{"compound": "a-Si2N2O with 1.7 NH2, 3.4 OH and 3.4 NH surface sites per nm²", "system": "band of the bend of NH bonded to two Si (mixed with the antisymmetric Si-N stretch of NH bonded to two Si; 4 modes per cell), slab model with a cell area of 1.2 nm²", "method": "rev-vdW-DF2", "remark": "such values missed their lab check in r2SCAN+rVV10; one small patch, and a learned potential made the glass", "harmonic vibrational frequency (intensity-weighted average) [1/cm]": 1127}
{"compound": "gas-phase dissociation Mg(NEtMe)(OH) → Mg(OH) + NEtMe", "method": "PBE0-D3(BJ)//ωB97X-D3(BJ)", "remark": "not checked against measurements", "bond dissociation energy at 0 K [eV]": 2.71}
{"compound": "Ge–Si bond cleavage in GeH(SiH3)(OH)-SiH3 (a cluster model of SiGe) by HF2⁻ in aqueous solution", "system": "adduct-free direct pathway, 1 M etchant, 3 added explicit waters", "method": "ωB97M-V/SMD//B3LYP-D4", "remark": "this method missed its lab check", "ΔE_el(separated reactants → reactant complex) [kJ mol⁻¹]": -40.9, "electronic energy of the transition state relative to the separated reactants (Ge-F forms, Ge-Si breaks and H transfer) [kJ/mol]": 88.7, "product complex (PC) electronic energy relative to infinitely separated reactants [kJ mol⁻¹]": -71.1}
{"compound": "gaseous IrH2F", "system": "name: fluorodihydridoiridium", "method": "r2SCAN-D4//ωB97X-D3(BJ)", "electronic energy of the triplet state with respect to the singlet state [eV]": 0.25}
{"compound": "amorphous mixed oxide of indium, gallium and zinc in the atomic proportions 2:3:1", "system": "H atom (neighbours Ga at 1.63 Å (which has 4 O), Zn at 1.70 Å (3 O); nearest O at 2.51 and 2.57 Å) at an O vacancy holding two H (charge 0; as two H on metals; the missing O was bonded to 1 In and 2 Ga; nearest metals Ga at 1.8 Å, In at 2.1 Å, Ga at 2.5 Å, Zn at 3.3 Å and Ga at 3.4 Å)", "method": "LAK on r2SCAN geometries", "remark": "such values missed their lab check, which had only other elements; a learned potential made the glass", "nuclear quadrupole coupling constant C_Q of ²H [MHz]": 0.093, "asymmetry parameter of the nuclear quadrupole interaction": 0.09}
{"compound": "non-crystalline In-Ga oxide of metal composition In:Ga = 1:1", "system": "pristine", "method": "r2SCAN with semicore states", "remark": "such values missed their lab check; a learned potential made the glass", "mean absolute ¹⁷O quadrupolar coupling constant C_Q averaged over 4 quenched samples [MHz]": 4.19, "smallest site-averaged ¹⁷O C_Q magnitude among 4 quenched models [MHz]": 4.03, "largest site-averaged ¹⁷O C_Q magnitude among 4 quenched models [MHz]": 4.43, "scatter (1σ) of the mean size of the quadrupole coupling C_Q of ¹⁷O (over 4 quenched samples) [MHz]": 0.17, "mean size of the quadrupole coupling C_Q of ⁷¹Ga (mean over 4 quenched samples) [MHz]": 17.5, "mean size of the quadrupole coupling C_Q of ⁷¹Ga (lowest of 4 quenched samples) [MHz]": 16.6}
{"compound": "polar o-ZrO2 with 3.12% of the cations replaced by Si", "system": "stress-free, Zr31SiO64 SQS supercell, one configuration", "method": "DFT-r2SCAN", "remark": "not checked against measurements", "bulk modulus (Voigt–Reuss–Hill average) [GPa]": 191, "VRH shear modulus [GPa]": 94}
{"compound": "amorphous WO3 with 4.1 OH/nm² (model of the native oxide on W)", "system": "reaction Ru(PhEt)(Et-chd) → Ru(PhEt)* + Et-chd (Ru(PhEt)(Et-chd) = (1-ethyl-1,4-cyclohexadiene)(ethylbenzene)ruthenium), 1.46 nm² periodic slab model", "method": "optB88-vdW//r2SCAN+rVV10", "remark": "not checked against measurements; its electronic state is in doubt; may be too low, as electrons probably enter the slab's coarsely sampled conduction band; one patch of a glass that a learned potential made", "ΔE_rxn (separated reactants → separated products) [eV]": -0.21}